Computed values

* tetragonal SnRu3Ti2 (P4/mmm, #123): r²SCAN mean Ti Bader volume 9.1 Å^3, mean Ru Bader volume 18.9 Å^3, mean Sn Bader volume 15.3 Å^3